According to r2SCAN+rVV10, Mo₃As₅ (Cm) has a density of 7.94 g/cm³, an energy above competing phases of 84 meV/atom, a cohesive energy of 4.39 eV/atom and a states at Fermi level of 0.28 per eV per atom.
According to r2SCAN+rVV10, Pb₃ZrO₅ (P4/nmm) has a density of 8.73 g/cm³, an energy above competing phases of 85 meV/atom and a cohesive energy of 5.31 eV/atom.
According to r²SCAN, Nb₃Fe₃H (Fd3̄m) has a density of 8.09 g/cm³, an energy above competing phases of 37 meV/atom, a cohesive energy of 5.16 eV/atom and a states at Fermi level of 0.69 per eV per atom.
At the r²SCAN level, Ta₂O₃ (R3̄) shows a density of 10.00 g/cm³, an energy above competing phases of 17 meV/atom and a cohesive energy of 7.48 eV/atom.
According to r²SCAN, Co₂Rh₄Be₃Al₂ (R3̄m) has a density of 7.95 g/cm³, an energy above competing phases of 121 meV/atom, a cohesive energy of 5.13 eV/atom and a states at Fermi level of 0.29 per eV per atom.
At the r²SCAN level, BF3 (P21/c) shows a density of 2.06 g/cm³, an energy above competing phases of -1089 meV/atom and a cohesive energy of 5.17 eV/atom. Experimentally, BF3 (phase not stated) has a density of 1.87 g/cm³ (143 K, solid, relative density).
At the r2SCAN+rVV10 level, Rb₆Cu₂Pd₇S₁₂ (P2/m) shows a density of 4.56 g/cm³, an energy above competing phases of 24 meV/atom and a cohesive energy of 3.81 eV/atom.
According to r2SCAN+U+rVV10, NiRuCl₆ (C2) has a density of 3.46 g/cm³, an energy above competing phases of 3 meV/atom and a states at Fermi level of 0.09 per eV per atom.
At the r²SCAN level, TbTiVN₄ (Pnma) shows a density of 5.80 g/cm³ and an energy above competing phases of 13 meV/atom.
At the r²SCAN level, La2MoO6 (P-1) shows a density of 5.90 g/cm³, an energy above competing phases of 293 meV/atom and a cohesive energy of 6.28 eV/atom.
According to r2SCAN+rVV10, CoGeS4 (P2) has a density of 3.83 g/cm³, an energy above competing phases of 74 meV/atom and a cohesive energy of 3.94 eV/atom.
At the r2SCAN+U level, Li4Ni3Pd3Nb2O16 (P1) shows a density of 5.22 g/cm³ and an energy above competing phases of 38 meV/atom.
According to r²SCAN, Li₃Sc₄Cr₃O₆(CO₃)₆ (P1̄) has a density of 3.31 g/cm³, an energy above competing phases of 25 meV/atom and a cohesive energy of 5.99 eV/atom.
According to r²SCAN, InZrN (P4̄m2) has a density of 7.12 g/cm³, a cohesive energy of 5.56 eV/atom and a states at Fermi level of 0.36 per eV per atom.
At the r2SCAN+rVV10 level, HoGaBr₆ (P2/c) (without spin polarization) shows a density of 4.56 g/cm³.
At the r²SCAN level, BaLa₃As₃S (P2/m) shows a density of 5.51 g/cm³, an energy above competing phases of 11 meV/atom and a cohesive energy of 5.15 eV/atom.
According to r2SCAN+U+rVV10, FeGeF₇ (Pnna) has a density of 3.65 g/cm³ and an energy above competing phases of 11 meV/atom.
At the r²SCAN level, GeMo₂N₄ (Aem2) shows a density of 6.70 g/cm³, a cohesive energy of 5.31 eV/atom and a states at Fermi level of 0.02 per eV per atom.
According to r2SCAN+rVV10, Al2SnAs2 (P3m1) has a density of 4.49 g/cm³, an energy above competing phases of 38 meV/atom, a cohesive energy of 3.86 eV/atom and a states at Fermi level of 0.11 per eV per atom.
According to r²SCAN, Ba₂SmMgN₃ (C2/m) has a density of 6.24 g/cm³ and an energy above competing phases of 178 meV/atom.
According to r2SCAN+rVV10, GeTeS (P2₁/c) has a density of 4.21 g/cm³, an energy above competing phases of 22 meV/atom and a cohesive energy of 3.41 eV/atom. Experiment gives GeTeS (β) a density of 4.7 g/cm³ (after shock compression).
At the r²SCAN level, Co₃Zn₄ (R3̄m) shows a density of 8.38 g/cm³, an energy above competing phases of 107 meV/atom, a cohesive energy of 2.82 eV/atom and a states at Fermi level of 0.46 per eV per atom.
According to r²SCAN, Ba₂Mg₃O₅ (Cmcm) has a density of 4.91 g/cm³ and a cohesive energy of 5.16 eV/atom.
At the r2SCAN+D4 level, elemental sulfur (P3₂21) shows a density of 2.19 g/cm³ and an energy above competing phases of 25 meV/atom. Measurements on S (octahedral (orthorhombic), Fddd) find a density of 2.07 g/cm³ (273 K).
According to r²SCAN, BaCr₅Fe₃ (P3̄m1) has a density of 5.86 g/cm³, an energy above competing phases of 207 meV/atom, a cohesive energy of 3.51 eV/atom and a states at Fermi level of 0.65 per eV per atom.
At the r²SCAN level, K4HgCdAsP (R3m) shows a density of 3.55 g/cm³, an energy above competing phases of 47 meV/atom and a cohesive energy of 1.84 eV/atom.
According to r2SCAN+rVV10, Cu₅Te₂F (P2₁/c) has a density of 7.30 g/cm³, an energy above competing phases of 42 meV/atom, a cohesive energy of 3.67 eV/atom and a states at Fermi level of 0.26 per eV per atom.
According to r²SCAN, Hf₈C₂N₃ (C2/m) has a density of 13.10 g/cm³, an energy above competing phases of 90 meV/atom, a cohesive energy of 7.40 eV/atom and a states at Fermi level of 0.37 per eV per atom.
According to r²SCAN, GeTcO₄ (P2₁/c) has a density of 6.42 g/cm³, an energy above competing phases of 12 meV/atom and a cohesive energy of 5.31 eV/atom.
At the r²SCAN level, AuAlSi₂ (C2/m) shows a density of 6.22 g/cm³, an energy above competing phases of 47 meV/atom, a cohesive energy of 4.24 eV/atom and a states at Fermi level of 0.13 per eV per atom.
At the r²SCAN level, Lu₂TiO₅ (C2/m) (without spin polarization) shows a density of 7.97 g/cm³ and a cohesive energy of 7.14 eV/atom.
According to r2SCAN+U, Ba₂NiPdO₅ (P1) has a density of 6.00 g/cm³ and an energy above competing phases of 70 meV/atom.